At the PBEsol level, NiCoPd$_2$Ca$_2$P$_4$ in No. 21 shows an average volume per atom of 15.0 A^3/atom. At the PET-MAD-S 1.6 (machine-learned potential) level, PdBaSb$_2$ in No. 63 shows an average volume per atom of 28.4 A^3/atom.